At the DFT (PBEsol) level, the (010) surface of AgCu2GaS4 [Pmn21] (12.7 Å film) shows a density of electronic states g(E) within roughly 0.2 eV on either side of the Fermi level of 0.729 states/eV per atom.
According to MS-B86bl, the (100) surface of Hf6C3N2O [C2/m] (20.5 Å film) has a density of electronic states g(E) within roughly 0.2 eV on either side of the Fermi level of 0.244 states/eV per atom.
According to DFT-LDA, cubic NbGe(001) [No. 198] (film 15.3 angstroms in thickness) has a density of electronic states g(E) within roughly 0.2 eV on either side of the Fermi level of 0.526 states/eV per atom.
At the r2SCAN+D3(BJ) level, an ultrathin sheet of monoclinic Zr₂NbSe₆ [No. 12] (1-layer) shows a density of electronic states g(E) within roughly 0.2 eV on either side of the Fermi level of 0.362 states/eV per atom.